Computed values

Crystal & Symmetry & Method & Bulk modulus B$_0$ [GPa] \\
\hline
TaNi & Pnma & DFT (PBEsol) & 232 \\
PbZn$_2$Co$_3$ & P$\bar{3}$m1, #164 & PET-OMat-S (machine-learned potential) & 144 \\
PbTa2O6 & P-31m & MACE-MPA-0 (machine-learned potential) & 105 \\
CaBeO$_2$ & I$\bar{4}$2d, #122 & PET-OMat-S (machine-learned potential) & 117 \\
W2SSe3 & P3m1 & rev-vdW-DF2 & 53 \\
Sn$_2$Pb$_4$Se$_5$Te & P3m1, #156 & PET-OMAD-S (machine-learned potential) & 47 \\
TaNb3Pt2Si4 & Cm & PET-OMat-S (machine-learned potential) & 203 \\
Sn$_3$Fe$_2$Hf & Cmmm, #65 & PET-OMat-S (machine-learned potential) & 65 \\
Ag$_6$SbPTe$_6$ & R3m, #160 & MACE-MPA-0 (machine-learned potential) & 27 \\
In$_5$Au$_3$Ag$_3$Sn & P3m1, #156 & PET-OMat-S (machine-learned potential) & 57 \\
Sc2FeAg & P4/mmm & SevenNet-0 (machine-learned potential) & 68 \\
Na$_2$K$_2$PoTe & P4/nmm, #129 & DFT (PBEsol) & 17 \\